Computed values

Task: estimate the r2SCAN meta-GGA result for ScTiW₂C₃ (Cm).
Answer: electrons per atom (filled shells, Sc 3d) 1.9, band centre from the Fermi level (filled shells, Sc 3d) -3.22 eV, electrons per atom (filled shells, Ti 3d) 2.8, band centre from the Fermi level (filled shells, Ti 3d) -3.10 eV, electrons per atom (filled shells, W 5d) 4.8 and band centre from the Fermi level (filled shells, W 5d) -3.72 eV

Task: estimate the r2SCAN meta-GGA result for NiAlP (F4̄3m).
Answer: electrons per atom (filled shells, Ni 3d) 8.9, band centre from the Fermi level (filled shells, Ni 3d) -3.63 eV, electrons per atom (filled shells, Al 3p) 1.9, electrons per atom (filled shells, P 3p) 3.8 and band centre from the Fermi level (filled shells, P 3p) -5.58 eV